When a Ti atom (in C2H8NOTi; bonded to O and N, and to 2 O of the surface) of the adsorbed product of the step (O)2Ti(NMe2)2* + H2O → (O)2Ti(NMe2)(OH)* + HNMe2 (earlier: Ti(NMe2)4 binds at O-H and loses NMe2 as HNMe2, then the grafted group loses NMe2 as HNMe2 to another O-H) on OH-terminated anatase TiO2(001) (4.7 terminal OH nm⁻²) (surface concentration Γ = 0.78 nm⁻²) is calculated with r2SCAN on r2SCAN+rVV10 geometries (remark: the real surface's full reconstruction is left out; one NMe2 had taken a further hydrogen beforehand, which the equation doesn't show; the product may have lower forms), the Ti Bader charge (ground state) is 2.21 e.